First-principles data

compound	space group	theory	remark	E_form [eV per atom]
WGe2SiO8	Cmm2	revPBE	doubtful: it includes the strain energy of another functional's geometry	-1.61